Simulation summary

Within r²SCAN+rVV10, MnCs$_{3}$I$_{5}$ [No. 140] is found to have a maximum local spin moment of 4.519 μ_B.
a (010)-oriented In$_{3}$ScY$_{2}$Se$_{6}$ surface [No. 12] (18.0 Å thick film) was studied in DFT-LDA, where its ionization potential (IP) equals 4.0 eV.
A neutral copper vacancy in NbCu$_{6}$O$_{8}$ [No. 225] (calculated in a cell of 30 atoms) was studied in r2SCAN meta-GGA, where its N(E) within ~0.4 eV of E$_{F}$ equals 0.403 states/eV per atom.
A neutral oxygen vacancy (site 1 of 2) in CuAsO$_{4}$ [No. 15] (calculated in a cell of 36 atoms) was studied in DSH, where its calculated largest energy gap near the Fermi level equals 3.099 eV and its calculated energy of the lowest unoccupied state relative to the highest occupied state equals 3.099 eV.
Within HSE06 hybrid DFT, a (110)-oriented ZnNiCoGe surface [No. 216] (4.0 Å thick film) is found to have a N(E) within ~0.2 eV of E$_{F}$ of 0.333 states/eV per atom, a spin polarization near the Fermi level of -4.03 % and a maximum local spin moment of 1.908 μ_B.
Within r2SCAN meta-GGA, zinc-site bismuth in Al$_{2}$ZnGeN$_{4}$ [No. 121] (on 1 of 5 sublattice sites) (remark: doubtful: the moment doesn't fit the electron count, so bands are partly filled on this k-mesh) is found to have a net spin magnetization integrated over the cell of 0.528 μ_B and a maximum local spin moment of 0.047 μ_B.
a (001)-oriented AgRu$_{5}$Y$_{6}$ surface [No. 71] (21.5 Å thick film) was studied in r2SCAN meta-GGA, where its vacuum work function equals 3.6 eV.
ordered In$_{0.8}$Al$_{0.2}$P$_{0.8}$Sb$_{0.2}$ [No. 44] was studied in r2SCAN meta-GGA, where its E$_{form}$ equals -0.4 eV/atom.
LaInAl [P31m] was studied in HSE06 hybrid DFT, where its N(E) within ~0.4 eV of E$_{F}$ equals 0.479 states/eV per atom.
Y4SnN2S [P-6m2] was studied in BLYP, where its N(E) within ~0.4 eV of E$_{F}$ equals 0.334 states/eV per atom.
Within HSE06+D3, Te$_{2}$O$_{3}$F$_{2}$ [No. 2] is found to have a calculated minimum direct band gap of 4.906 eV.
The (010) surface of Ga2Ti2O7 [P21/c] (4.9 Å film) was studied in HSE06 hybrid DFT, where its ionization potential (IP) equals 8.1 eV.
Neutral silicon on the carbon site in GeSi$_{3}$C [No. 166] (calculated in a cell of 40 atoms) was studied in r²SCAN+SOC, where its N(E) within ~0.4 eV of E$_{F}$ equals 0.050 states/eV per atom.
Within r2SCAN meta-GGA, Cu$_{2}$AgY$_{3}$ [No. 123] is found to have a V/N of 22 Å^3/atom.
Within DFT (PBEsol), PbSn$_{3}$Cs$_{4}$Br$_{12}$ [No. 87] is found to have a m$_{h}$* (harmonic average over directions) of 0.093 m₀ and a formation energy referenced to the P4/mbm phases of CsPbBr$_{3}$ and CsSnBr$_{3}$ of 1.056 meV/atom.
β-tungsten monoboride [No. 63] was studied in DFT (PBEsol), where its N(E) within ~0.4 eV of E$_{F}$ equals 0.386 states/eV per atom.